Calculated properties

* Y6O5F8 (space group C222): r2SCAN shifted to the HSE06 gap a-axis refractive index at 589 nm 1.74, refractive index at 589 nm for light polarized along b 1.72, refractive index along the c axis at 589 nm 1.70
* KInVCl6 (space group P-31c): r2SCAN+U+rVV10 shifted to the HSE06 gap refractive index at 589 nm (E ⊥ c) 1.81, refractive index along the c axis at 589 nm 1.74
* PuTcF7 (space group P21): r2SCAN shifted to the HSE06 gap 589 nm index of refraction with vibration direction nearly normal to (001) 1.87, refractive index at 589 nm for light polarized along b 2.04, refractive index at 589 nm in a direction 7° from the a axis 2.10
* BaHg(SeO3)2 (space group R-3): r2SCAN shifted to the HSE06 gap refractive index at 589 nm (E ⊥ c) 1.99, refractive index along the c axis at 589 nm 1.84
* SrIrF5 (space group C2/c): r2SCAN shifted to the HSE06 gap refractive index at 589 nm for light polarized along b 1.54, index of refraction for 589 nm light polarized perpendicular to the bc-plane 1.56, refractive index along the c axis at 589 nm 1.68
* Ni3Mn2Ti(PO4)6 (space group P1): r2SCAN+U shifted to the HSE06 gap 589 nm refractive index along an indicatrix axis inclined at 44° to b 1.60, refractive index at 589 nm in a direction 31° from the a axis 2.13, principal index of refraction at λ = 589 nm with vibration direction 34° from c 2.33
* C6H7IO3 (space group P21): r2SCAN+rVV10 shifted to the HSE06 gap refractive index at 589 nm for light polarized along b 1.67, index of refraction at 589 nm approximately perpendicular to the bc-plane 1.75, principal index of refraction at λ = 589 nm with vibration direction 7° from c 2.19
* KTlBe2F8 (space group C2/m): r2SCAN shifted to the HSE06 gap refractive index at 589 nm for light polarized along b 1.42, a-axis refractive index at 589 nm 1.43, refractive index along c* at a wavelength of 589 nm 1.45
* LiEuCu2F8 (space group I422): r2SCAN shifted to the HSE06 gap refractive index at 589 nm (E ⊥ c) 1.55, refractive index along the c axis at 589 nm 1.59
* Sr8AuP5 (space group I-4): r2SCAN+rVV10 shifted to the HSE06 gap refractive index at 589 nm (E ⊥ c) 3.87, refractive index along the c axis at 589 nm 3.49
* NaCo5S8 (space group C2/m): r2SCAN shifted to the HSE06 gap refractive index at 589 nm for light polarized along b 3.79, refractive index along the c axis at 589 nm 4.54, index of refraction for 589 nm light polarized perpendicular to the bc-plane 4.92
* VP2O7 (space group P21): r2SCAN+U shifted to the HSE06 gap principal index of refraction at λ = 589 nm with vibration direction 41° from c 1.80, refractive index at 589 nm for light polarized along b 1.90, refractive index at 589 nm in a direction 25° from the a axis 1.93